r2SCAN meta-GGA run on near-interface V_Si at SiO2/4H-SiC(1-100), 1.9 Å into the 4H-SiC from interface 1, at a site bonded to 4 C (remark: one site in one model; one charge is only metastable; the same calculation in HSE06 missed its lab check) finished: trap energy ET − EV for the -2/-3 transition, with EV of 4H-SiC = 2.67 eV, trap energy ET − EV for the -3/-4 transition, with EV of 4H-SiC = 3.27 eV